{"formula": "La2Cu2O5", "sg": "Pbam", "xc": "LDA+U", "D(E) averaged from about 0.4 eV below to about 0.4 eV above EF [states/eV per atom]": 0.248}
{"formula": "Hf3Co4Ge2Si2", "sg": "Immm", "case": "neutral missing Ge atom (v_Ge), simulation box of 33 atoms", "xc": "r2SCAN", "D(E) averaged from about 0.4 eV below to about 0.4 eV above EF [states/eV per atom]": 0.625}